Computed values

With DFT (r2SCAN), we obtain for the recoil ejection of HfF from the surface of a-HfO2 with each replaced O exchanged for 2 F, 2.5 per nm², starting from the bare surface (outward-normal kick to the whole HfF group, 2 Hf-O and 2 Hf-F bonds to the surface, Hf 1.83 Å below the highest atom, 1.19 nm² cell, 0 K) (remark: a learned potential made the glass) a mean Bader charge on the bonded O neighbors before the kick of -1.27 e.